DFT results

DFT (r2SCAN) run on C1 Nb2 Si1 [#194] finished: unscreened free-electron (Drude) plasma energy = 4.39 eV, smallest principal Drude plasma energy ħω_p = 3.84 eV, lowest bulk plasmon energy = 18.84 eV, solar absorptance αs (opaque) = 44 %, visible light transmittance of a 10 nm film = 19 %, width of the hyperbolic region = 0.00 eV
DFT (r2SCAN) run on Ga3 Rh2 Sr2 [#12] finished: unscreened free-electron (Drude) plasma energy = 3.37 eV, smallest principal Drude plasma energy ħω_p = 2.75 eV, lowest bulk plasmon energy = 12.80 eV, plasmonic figure of merit −ε′/ε″ at 633 nm = 0.05, solar absorptance αs (opaque) = 46 %, visible light transmittance of a 10 nm film = 37 %
DFT (r2SCAN) run on Al2 Ba2 Ca1 Pt7 [#166] finished: unscreened free-electron (Drude) plasma energy = 2.93 eV, smallest principal Drude plasma energy ħω_p = 2.69 eV, lowest bulk plasmon energy = 20.58 eV, plasmonic figure of merit −ε′/ε″ at 633 nm = 0.16, solar absorptance αs (opaque) = 41 %, visible light transmittance of a 10 nm film = 27 %
DFT (r2SCAN) run on Ti5WRh4 [P4/mmm] finished: unscreened free-electron (Drude) plasma energy = 4.28 eV, smallest principal Drude plasma energy ħω_p = 2.21 eV, lowest bulk plasmon energy = 11.63 eV, solar absorptance αs (opaque) = 41 %, visible light transmittance of a 10 nm film = 23 %, width of the hyperbolic region = 0.00 eV
DFT (r2SCAN) run on Bi1 C2 Nb4 Sn1 [#187] finished: unscreened free-electron (Drude) plasma energy = 4.98 eV, smallest principal Drude plasma energy ħω_p = 3.89 eV, lowest bulk plasmon energy = 18.49 eV, plasmonic figure of merit −ε′/ε″ at 633 nm = 0.15, solar absorptance αs (opaque) = 40 %, visible light transmittance of a 10 nm film = 24 %
DFT (r2SCAN) run on CaPd2Si2 [P4/nmm] finished: unscreened free-electron (Drude) plasma energy = 5.45 eV, smallest principal Drude plasma energy ħω_p = 3.98 eV, lowest bulk plasmon energy = 14.88 eV, plasmonic figure of merit −ε′/ε″ at 633 nm = 1.1, solar absorptance αs (opaque) = 30 %, visible light transmittance of a 10 nm film = 40 %
DFT (r2SCAN) run on B1 Ga2 Mg3 Ru3 [#189] finished: unscreened free-electron (Drude) plasma energy = 3.04 eV, smallest principal Drude plasma energy ħω_p = 2.64 eV, lowest bulk plasmon energy = 18.83 eV, solar absorptance αs (opaque) = 47 %, visible light transmittance of a 10 nm film = 27 %, width of the hyperbolic region = 0.00 eV
DFT (r2SCAN) run on Pd3 Pt2 Sr8 [#65] finished: unscreened free-electron (Drude) plasma energy = 1.65 eV, smallest principal Drude plasma energy ħω_p = 1.58 eV, lowest bulk plasmon energy = 9.71 eV, plasmonic figure of merit −ε′/ε″ at 633 nm = 0.59, solar absorptance αs (opaque) = 44 %, visible light transmittance of a 10 nm film = 42 %